{"formula": "tetradymite-type Sb2Te2Se", "sg": "R-3m", "xc": "r2SCAN+rVV10", "shear modulus [GPa]": 20, "tensile modulus [GPa]": 49}
{"formula": "niobium tungsten silicide (NbW4Si10)", "sg": "I4/mmm", "xc": "r2SCAN meta-GGA", "shear modulus [GPa]": 191, "tensile modulus [GPa]": 445}
{"formula": "tantalum niobium carbide (Ta3NbC4)", "sg": "P-6m2", "xc": "r2SCAN meta-GGA", "shear modulus [GPa]": 225, "tensile modulus [GPa]": 550}
{"formula": "barium gallium nitride (Ba3Ga3N5)", "sg": "C2/c", "xc": "r2SCAN+rVV10", "shear modulus [GPa]": 31, "tensile modulus [GPa]": 84}
{"formula": "Sr7In3O2", "sg": "I4/mmm", "xc": "r2SCAN meta-GGA", "shear modulus [GPa]": 12, "tensile modulus [GPa]": 31}
{"formula": "palladium mercury phosphide (Pd5HgP)", "sg": "P4/mmm", "xc": "r2SCAN meta-GGA", "shear modulus [GPa]": 49, "tensile modulus [GPa]": 134}
{"formula": "PbGeS2", "sg": "Pmn2_1", "xc": "r2SCAN+rVV10", "shear modulus [GPa]": 23, "tensile modulus [GPa]": 56}
{"formula": "intermetallic HgPb3", "sg": "P4/mmm", "xc": "r2SCAN meta-GGA", "shear modulus [GPa]": 6, "tensile modulus [GPa]": 18}